| crystal | symmetry | case | functional | remark | result | observed |
|---|---|---|---|---|---|---|
| rhombohedral CdO₆Sc₂Sn | R3 | -1% uniaxial deformation along [0001] | HSE06+BSE | - | 589 nm reflectivity 14.22 %; index of refraction at 589 nm 2.211 | - |
| tetragonal BW | - | +3% uniaxial deformation along [100] | PBEsol | - | 589 nm reflectivity 62.46 %; index of refraction at 589 nm 3.587; imaginary part of the refractive index at 589 nm 4.145; index of refraction at 193 nm 2.176; imaginary part of the refractive index at 193 nm 2.603 | - |
| trigonal BaO₆OsSb | P312 | - | PBEsol | - | 589 nm reflectivity 18.70 %; index of refraction at 589 nm 2.524; imaginary part of the refractive index at 589 nm 0.033; index of refraction at 193 nm 2.284; imaginary part of the refractive index at 193 nm 1.140 | - |
| rhombohedral O₆P₂PtSr | R3̄ | using the SrB₂PtO₆ cell parameters | HSE06 | - | 589 nm reflectivity 15.49 %; index of refraction at 589 nm 2.298; imaginary part of the refractive index at 589 nm 0.000; index of refraction at 193 nm 2.329; imaginary part of the refractive index at 193 nm 1.526 | - |
| Al7InP8 | P-3m1 | - | r2SCAN+D3(BJ) | - | 589 nm reflectivity 46.57 %; index of refraction at 589 nm 5.039; imaginary part of the refractive index at 589 nm 1.120; index of refraction at 193 nm 1.308; imaginary part of the refractive index at 193 nm 3.205 | - |
| GaInSbAs | Pmm2 | - | PBEsol | - | 589 nm reflectivity 40.30 %; index of refraction at 589 nm 3.836; imaginary part of the refractive index at 589 nm 1.521; index of refraction at 193 nm 0.809; imaginary part of the refractive index at 193 nm 2.218 | - |
| tetragonal Al₂Nb₃ | P4/mbm | at 10 GPa | LAK | - | 589 nm reflectivity 49.30 %; index of refraction at 589 nm 3.502; imaginary part of the refractive index at 589 nm 2.713; index of refraction at 193 nm 1.360; imaginary part of the refractive index at 193 nm 2.084 | - |
| trigonal C₂N₂Nb₃W | P3m1 | - | MS-B86bl | - | 589 nm reflectivity 46.76 %; index of refraction at 589 nm 4.445; imaginary part of the refractive index at 589 nm 1.936; index of refraction at 193 nm 2.176; imaginary part of the refractive index at 193 nm 2.384 | - |
| anatase O₂Ti | - | uniaxial ε_[100] = -1.5%, ε_⊥ = 0 | r²SCAN | doubtful: two programs disagree under PBEsol | 589 nm reflectivity 20.05 %; imaginary part of the refractive index at 193 nm 1.063 | - |
| Ti2VMoS8 | Pmm2 | - | rev-vdW-DF2 | - | 589 nm reflectivity 38.13 %; index of refraction at 589 nm 3.763; index of refraction at 193 nm 1.251; imaginary part of the refractive index at 193 nm 1.870 | - |
| HfV2WO10 | P4 | at 10 GPa | HSE06 | doubtful: two programs disagree under PBEsol | 589 nm reflectivity 15.17 %; imaginary part of the refractive index at 193 nm 1.304 | - |
| trigonal Ba₂Cu₆In | P3̄m1 | - | r²SCAN | - | 589 nm reflectivity 62.48 %; index of refraction at 589 nm 2.137; imaginary part of the refractive index at 589 nm 3.597; index of refraction at 193 nm 1.019; imaginary part of the refractive index at 193 nm 1.401 | - |
| tetragonal Mn₃NbTi₂ | P4/mmm | - | r²SCAN | - | 589 nm reflectivity 57.00 %; index of refraction at 193 nm 0.738; imaginary part of the refractive index at 193 nm 2.667 | - |
| beta-tin Si | - | - | r2SCAN+D4 | - | 589 nm reflectivity 64.25 %; index of refraction at 589 nm 3.612; index of refraction at 193 nm 0.526; imaginary part of the refractive index at 193 nm 2.926 | Si (Fd-3m): refractive index = 3.5 (mid-infrared) |
| cubic CaCu₃O₄ | Pm3̄n | - | LAK | - | 589 nm reflectivity 23.19 %; index of refraction at 589 nm 1.880; imaginary part of the refractive index at 589 nm 1.223; index of refraction at 193 nm 1.409; imaginary part of the refractive index at 193 nm 1.114 | - |
| ZrIrCuAl | P-43m | - | LDA | - | 589 nm reflectivity 42.55 %; index of refraction at 589 nm 3.491; imaginary part of the refractive index at 589 nm 2.034; index of refraction at 193 nm 1.697; imaginary part of the refractive index at 193 nm 2.533 | - |
| orthorhombic Cu₃W | Pmmn | using the TiCu₃ cell parameters | BEEF-vdW | - | 589 nm reflectivity 57.74 %; index of refraction at 589 nm 3.438; imaginary part of the refractive index at 589 nm 3.584; index of refraction at 193 nm 1.503; imaginary part of the refractive index at 193 nm 2.092 | - |
| tetragonal MoNb₃W₄ | P4/mmm | - | LDA | - | 589 nm reflectivity 55.17 %; index of refraction at 589 nm 3.200; imaginary part of the refractive index at 589 nm 3.303; index of refraction at 193 nm 1.005; imaginary part of the refractive index at 193 nm 2.815 | - |
| monoclinic Br₇STa₃ | Cm | +3% uniaxial deformation along [010] | r2SCAN+D3(BJ) | - | 589 nm reflectivity 23.74 %; index of refraction at 589 nm 2.888; imaginary part of the refractive index at 589 nm 0.175; index of refraction at 193 nm 2.500; imaginary part of the refractive index at 193 nm 1.150 | - |
| tetragonal Si₂WZr₂ | P4/mbm | - | PBEsol | - | 589 nm reflectivity 50.46 %; index of refraction at 589 nm 3.538; imaginary part of the refractive index at 589 nm 2.824; index of refraction at 193 nm 2.402; imaginary part of the refractive index at 193 nm 2.327 | - |
| orthorhombic Au₃In₂Pd₃ | Pmmm | - | TASK | - | 589 nm reflectivity 59.67 %; index of refraction at 589 nm 2.512; imaginary part of the refractive index at 589 nm 3.547; index of refraction at 193 nm 1.434; imaginary part of the refractive index at 193 nm 1.728 | - |
| cubic antiperovskite Ca₃GeO | - | under biaxial strain of +1% in the (001) plane | LDA | - | 589 nm reflectivity 38.70 %; index of refraction at 589 nm 3.299; imaginary part of the refractive index at 589 nm 1.746; index of refraction at 193 nm 0.862; imaginary part of the refractive index at 193 nm 1.598 | - |
| CaHfPb2O6 | F-43m | - | HSE06+BSE | - | 589 nm reflectivity 16.54 %; index of refraction at 589 nm 2.371 | - |
| 2H-Te₂W | - | -0.75% uniaxial deformation along [112̄0] | r2SCAN+rVV10 | - | 589 nm reflectivity 42.28 %; index of refraction at 589 nm 4.410; imaginary part of the refractive index at 589 nm 1.136; index of refraction at 193 nm 1.382; imaginary part of the refractive index at 193 nm 2.131 | - |
| hexagonal GeInP | P6₃mc | under biaxial strain of -4.5% in the (112̄0) plane | PBEsol | - | 589 nm reflectivity 70.20 %; index of refraction at 589 nm 3.163; index of refraction at 193 nm 0.584; imaginary part of the refractive index at 193 nm 2.381 | - |
| tetragonal Mo₃Nb₅ | P4/mmm | at 20 GPa | SCAN | - | 589 nm reflectivity 60.77 %; index of refraction at 589 nm 3.438; imaginary part of the refractive index at 589 nm 3.919; index of refraction at 193 nm 1.104; imaginary part of the refractive index at 193 nm 3.407 | - |
| Ca3MgZn2N2Sb2 | Pm | on the lattice of Ca3MgZn2N2As2 | r²SCAN | - | 589 nm reflectivity 34.35 %; index of refraction at 589 nm 3.792; imaginary part of the refractive index at 589 nm 0.374; index of refraction at 193 nm 1.497; imaginary part of the refractive index at 193 nm 1.929 | - |
| monoclinic BaGaO₈P₂ | C2/m | - | OFR2 | - | 589 nm reflectivity 3.653 %; index of refraction at 589 nm 1.436; imaginary part of the refractive index at 589 nm 0.167; index of refraction at 193 nm 2.052; imaginary part of the refractive index at 193 nm 0.047 | - |
| W3CrO12 | I4mm | on the lattice of W3MoO12 | SCAN | - | 589 nm reflectivity 29.35 %; index of refraction at 589 nm 2.700; index of refraction at 193 nm 0.969; imaginary part of the refractive index at 193 nm 1.475 | - |
| tetragonal AuCu₂GaS₄ | I4̄2m | under biaxial strain of +1% in the (001) plane | r²SCAN | - | 589 nm reflectivity 2.535 %; index of refraction at 589 nm 1.196; imaginary part of the refractive index at 589 nm 0.293; index of refraction at 193 nm 2.086; imaginary part of the refractive index at 193 nm 1.443 | - |
| tetragonal InTe | I4/mcm | +1.6% uniaxial deformation along [001] | PBEsol | - | 589 nm reflectivity 53.44 %; index of refraction at 589 nm 5.298; imaginary part of the refractive index at 589 nm 2.419; index of refraction at 193 nm 0.897; imaginary part of the refractive index at 193 nm 2.095 | - |
| tetragonal PdY₃Zn₂ | P4/mmm | - | r²SCAN | - | 589 nm reflectivity 49.88 %; index of refraction at 589 nm 2.381; imaginary part of the refractive index at 589 nm 2.751; index of refraction at 193 nm 1.270; imaginary part of the refractive index at 193 nm 2.062 | - |